formula, symmetry, method, highest Γ-point phonon frequency of the simulation cell [cm-1]
Cs2CuMnI6, I4/mmm, SevenNet-0 (machine-learned potential), 241.2